We ran r²SCAN+rVV10 on a substitutional Co impurity at the Li site (site 2 of 5) in triclinic Li4WO5 in P-1, No. 2 (1-in-16 replacement) and found that its total magnetization of the cell is 2 Bohr magnetons and its maximum local spin moment is 2.101 Bohr magnetons.

When a substitutional Cd impurity at the In site (site 1 of 2) in hexagonal In2AlAs3 in P6_3mc, No. 186 (1-in-16 replacement) is calculated with DFT (PBEsol) (remark: doubtful), the total magnetization of the cell is 0.472 Bohr magnetons and the maximum local spin moment is 0.048 Bohr magnetons.

When Te substituting for I in CsRbBrI in P4/mmm (12.5% Te) is calculated with DFT (r2SCAN), the total magnetization of the cell is 1 Bohr magnetons and the maximum local spin moment is 0.451 Bohr magnetons.

When a substitutional Pb impurity at the La site in A-type lanthanum oxide (1-in-18 replacement) is calculated with DFT (r2SCAN), the total magnetization of the cell is 1 Bohr magnetons and the maximum local spin moment is 0.152 Bohr magnetons.

When the neutral Al vacancy (site 3 of 3) in hexagonal ScAl2N3 in P-6m2, No. 187 (supercell size: 48 atoms) is calculated with DFT-LDA (remark: doubtful: the moment doesn't fit the electron count, so bands are partly filled on this k-mesh), the total magnetization of the cell is 1.685 Bohr magnetons and the maximum local spin moment is 0.219 Bohr magnetons.

We ran DFT (r2SCAN) on a substitutional Co impurity at the In site in thortveitite-type indium germanate (1-in-6 replacement) (remark: doubtful: the cell isn't fully relaxed) and found that its total magnetization of the cell is 4 Bohr magnetons and its maximum local spin moment is 3.069 Bohr magnetons.

We ran r²SCAN+rVV10 on a substitutional P impurity at the O site (site 1 of 2) in Rh2O3(II)-type ferric oxide in Pbcn, No. 60 (1-in-24 replacement) (remark: doubtful: the run may have ended in a false, metastable or unconverged electronic or spin state) and found that its total magnetization of the cell is 65 Bohr magnetons.

We ran DFT (PBEsol) on a substitutional Al impurity at the Mo site (site 3 of 3) in a sheet of ordered W0.4Mo0.6S0.4Se1.6 (1-in-6 replacement) (remark: doubtful) and found that its total magnetization of the cell is 1 Bohr magnetons.

When a neutral Sn antisite on the Nb site in cubic LiNbFeSn in F-43m, No. 216 (supercell size: 32 atoms) is calculated with r²SCAN+rVV10 (remark: doubtful), the total magnetization of the cell is 0.980 Bohr magnetons and the maximum local spin moment is 1.222 Bohr magnetons.

We ran DFT (PBEsol) on a substitutional H impurity at the O site in tetragonal lanthanum vanadate in I4_1/amd, No. 141 (3.12% H doping) and found that its total magnetization of the cell is 0.926 Bohr magnetons and its maximum local spin moment is 0.541 Bohr magnetons.

We ran DFT (PBEsol) on the neutral Hf vacancy in orthorhombic Cs2Ag2HfSe4 in C222, No. 21 (supercell size: 36 atoms) and found that its total magnetization of the cell is 1.932 Bohr magnetons and its maximum local spin moment is 0.257 Bohr magnetons.

When a substitutional Ru impurity at the Co site (site 4 of 4) in rhombohedral IrCo in R3m, No. 160 (6.25% Ru doping) is calculated with DFT (r2SCAN) (remark: not the ground state; doubtful: differences from other cells or methods may come from unequal k-meshes, smearings or other settings), the total magnetization of the cell is 33.24 Bohr magnetons.